Calculated properties

Compound, Space group, Theory, Remark, ΔE_mix vs. F-43m Cu4InSb and F-43m Au4InSb [meV per atom]
CuAu3InSb, R3m, LDA, doubtful: it includes the strain energy of another functional's geometry, -16.09
Cu2Au2InSb, Imm2, LDA, doubtful: it includes the strain energy of another functional's geometry, -18.91